Computed values

According to r2SCAN, a Zn atom (bonded to 4 O at 1.91 to 1.98 Å) in amorphous indium gallium zinc oxide with an atomic ratio of In:Ga:Zn = 1:4:1 (quenched sample no. 7, free of defects) (remark: such values missed their lab check; a learned potential made the glass) has a ⁶⁷Zn quadrupolar coupling constant C_Q of 17.0 MHz and an asymmetry parameter η of the electric field gradient tensor of 0.47.
According to HSE06, W_Hf in ferroelectric orthorhombic HfO₂ (overall spin moment 2 μB when the defect charge is 0, 3 μB when it is -1) (remark: such values missed their lab check) has a relaxation energy in charge state 0, from the equilibrium geometry of charge state -1 of 1.44 eV, a Huang–Rhys factor for lattice relaxation after the charge-state change -1 → 0, evaluated in charge state 0 of 46, an effective harmonic phonon energy of the q = 0 potential energy curve in the 0/-1 configuration coordinate diagram of 27 meV, a relaxation energy in charge state -1, from the equilibrium geometry of charge state 0 of 1.34 eV, a Huang–Rhys factor for lattice relaxation after the charge-state change 0 → -1, evaluated in charge state -1 of 52 and an effective harmonic phonon energy of the q = -1 potential energy curve in the 0/-1 configuration coordinate diagram of 22 meV.
According to r2SCAN+rVV10 with PBEsol's Born charges and ε∞, B1 MgO with 2 of its Mg atoms replaced by Ga and 1 Mg site left vacant, in 16 formula units (minimum-energy arrangement found, unstressed, SG I4/mmm, axes of the pseudocubic cell labeled a ≤ b ≤ c, single domain, T = 0 K, fixed strain) (remark: this method missed its lab check; r2SCAN+rVV10 misses the rise in permittivity seen in real (Be,Mg)O films) has an average static dielectric constant of 11.2, a static κ along the a axis of 9.96, a static permittivity in the b direction of 9.96 and a total (ionic + electronic) dielectric constant in the c direction of 13.7.
According to r2SCAN, a Zn atom (bonded to 4 O; 3.82 Å from the defect) at an O vacancy holding one H (charge +1; as H on metal; the missing O was bonded to 3 In; nearest metals In at 2.1 Å, In at 2.2 Å, In at 2.6 Å, Ga at 2.7 Å and Ga at 3.2 Å) in amorphous indium gallium zinc oxide with an atomic ratio of In:Ga:Zn = 2:1:3 (remark: not checked against measurements; a learned potential made the glass; without the cell's charged background, about 0.2 eV higher per unit of positive charge; with the core hole its sign may differ) has an initial-state ΔBE(Zn 1s) vs. the Zn mean in the defect-free film of 0.06 eV and an initial-state Zn 1s core-level shift (CLS) from the same atom's binding energy in the pristine structure of 0.04 eV.
At the RPBE//rev-vdW-DF2 level, the reaction Mo(CH3C(CH2)(CH3)N)((CH3)3CN)(N(CH3)2)2* → Mo((CH3)3CN)(N(CH3)2)2* + CH3C(CH2)(CH3)N* on Mo/Si-terminated tetragonal MoSi2(110) (remark: this method puts whole depositions too far uphill) shows a reaction energy at infinite separation of the adsorbed species of -1.69 eV.
At the r2SCAN-D4//ωB97X-D3(BJ) level, the gas-phase dissociative electron attachment e⁻ + Sc(NH2)(OEt)2 → Sc(NH2)(OEt) + OEt⁻ (remark: not checked against measurements) shows a thermochemical threshold Eth(0 K) of 3.31 eV.
According to transition-state theory on RPBE with PBEsol's prefactor, a single W adatom on Ta(110) with Cr in a quarter of its top layer (remark: not checked against measurements; the added element's arrangement is assumed; the prefactor is assumed, and may be tenfold off) has an exchange rate per path with a surface atom at 25 °C of 0.00032 s⁻¹, an exchange rate per path with a surface atom at 100 °C of 0.49 s⁻¹, an exchange rate per path with a surface atom at 250 °C of 2000 s⁻¹ and an exchange rate per path with a surface atom at 400 °C of 210000 s⁻¹.
At the LAK on r2SCAN geometries level, an In atom (with a share of the trapped electrons; neighbours O at 2.11, 2.16, 2.22, 2.34 and 2.42 Å; nearest metal In at 2.90 Å; 2.87 Å from the defect) at interstitial H (charge -1; as a hydroxyl; nearest metals Zn at 2.3 Å, Zn at 2.4 Å, Zn at 2.5 Å, In at 2.9 Å and Zn at 2.9 Å) in amorphous indium gallium zinc oxide with an atomic ratio of In:Ga:Zn = 5:1:6 (remark: such values missed their lab check, which had only other elements; a learned potential made the glass; it may ionize in a larger cell; metals trap two of the electrons, and in HSE06 such forms are almost never as stable as charge +1; includes a lasting rearrangement of the glass) shows a C_Q(¹¹⁵In) of 190 MHz and an asymmetry parameter η of the electric field gradient tensor of 0.61.